First-principles data

1T-NiTe2 (P-3m1), -1% uniaxial strain along [0001] by PBE+D3(BJ) → strain averaged over the two transverse directions 0.264 %
Ga2In6S3Se5 (P3m1), uniaxially strained by +3% along [1-100] by PBE+D3(BJ) → strain averaged over the two transverse directions -0.813 %
gold tungsten sulfide Au2WS4 (P-42m), uniaxially strained by +3% along [110] by PBE+D3(BJ) → strain averaged over the two transverse directions -1.095 %
alpha-GeTe (R3m), uniaxially strained by +2.4% along [0001] by DFT (PBEsol) → strain averaged over the two transverse directions -0.477 %